Computed values

DFT (LDA) run on CdZn2STe2 [Cm], neutral Te vacancy (next to 1 Cd and 3 Zn), 36-atom cell, from the pure elements (remark: doubtful: it includes the strain energy of another functional's geometry) finished: defect formation energy = 3.33 eV
LAK run on H2InCrO4 [Pm], neutral hydrogen self-interstitial (H_i), 32-atom cell, from the pure elements (remark: doubtful: it includes the strain energy of another functional's geometry) finished: defect formation energy = 1.83 eV